Compound & Space group & Theory & Volume [Å³/atom] \\
\hline
GaAl$_{2}$InPAs$_{3}$ & Pm & MS2 & 23.5 \\
Ga$_{5}$Al$_{2}$P$_{4}$As$_{3}$ & R3m & r2SCAN & 21.4 \\